Simulation summary

When RbNaAu4 (F-43m) is calculated with DFT (r2SCAN), the density is 11.27 g/cm3, the ΔE vs. competing phases is 73 meV atom⁻¹, the E_coh is 2.85 eV atom⁻¹ and the N(E_F) is 0.25 per eV per atom.
When IrSbSe (Pmn2_1) is calculated with DFT (r2SCAN), the density is 10.39 g/cm3, the ΔE vs. competing phases is 19 meV atom⁻¹ and the E_coh is 4.59 eV atom⁻¹. Measurements on IrSbSe (pyrite type, P213) find a density of 11.04 g/cm³ (298 K, ordered, X-ray density).